{"compound": "monoclinic Sn2PoSe6", "space_group": "C2/m", "method": "r2SCAN+rVV10", "nearest neighbours (Sn–Se) [Å]": 2.71, "nearest neighbours (Po–Se) [Å]": 2.86}
{"compound": "trigonal Ga2HfBr6", "space_group": "P-31m", "method": "r2SCAN+rVV10", "nearest neighbours (Hf–Br) [Å]": 2.62, "nearest neighbours (Ga–Br) [Å]": 3.04}
{"compound": "tetragonal UAsP", "space_group": "P4/nmm", "method": "DFT (r2SCAN)", "nearest neighbours (As–As) [Å]": 2.76, "nearest neighbours (U–P) [Å]": 2.81}
{"compound": "Ca4Ru2O9", "space_group": "P21/c", "method": "DFT (r2SCAN)", "nearest neighbours (Ru–O) [Å]": 1.88, "nearest neighbours (Ca–O) [Å]": 2.23}
{"compound": "hexagonal NiPdAs", "space_group": "P-62m", "method": "DFT (r2SCAN)", "nearest neighbours (Ni–As) [Å]": 2.36, "nearest neighbours (Pd–As) [Å]": 2.54}
{"compound": "orthorhombic HfTi3Se", "space_group": "Pnma", "method": "DFT (r2SCAN)", "nearest neighbours (Ti–Se) [Å]": 2.59, "nearest neighbours (Hf–Se) [Å]": 2.81}
{"compound": "monoclinic Nb2(PO4)3", "space_group": "C2/c", "method": "DFT (r2SCAN)", "nearest neighbours (P–O) [Å]": 1.52, "nearest neighbours (Nb–O) [Å]": 1.96}
{"compound": "monoclinic Cr3Se4", "space_group": "C2/m", "method": "DFT (r2SCAN)", "nearest neighbours (Cr–Se) [Å]": 2.50}
{"compound": "Ba4In6O13", "space_group": "Iba2", "method": "DFT (r2SCAN)", "nearest neighbours (In–O) [Å]": 2.04, "nearest neighbours (Ba–O) [Å]": 2.65}
{"compound": "AgCu2O2(SO4)2", "space_group": "C2/m", "method": "DFT (r2SCAN)", "nearest neighbours (S–O) [Å]": 1.44, "nearest neighbours (Cu–O) [Å]": 1.77, "nearest neighbours (Ag–O) [Å]": 2.55}
{"compound": "β-Y2Si2O7", "space_group": "C2/m", "method": "DFT (r2SCAN)", "nearest neighbours (Si–O) [Å]": 1.62, "nearest neighbours (Y–O) [Å]": 2.25}
{"compound": "orthorhombic BaCuGa2", "space_group": "Cmcm", "method": "DFT (r2SCAN)", "nearest neighbours (Cu–Ga) [Å]": 2.48, "nearest neighbours (Ba–Cu) [Å]": 3.40}